Computed values

We ran HSE06 on Cs4RbCuO2Se (space group P4/mmm, #123) and found that its calculated smallest direct gap is 2.048 eV.
We ran r2SCAN on Pb2SnTiO6 (space group Fm-3m) (+0.75% biaxial strain in the (001) plane) and found that its calculated smallest direct gap is 2.971 eV.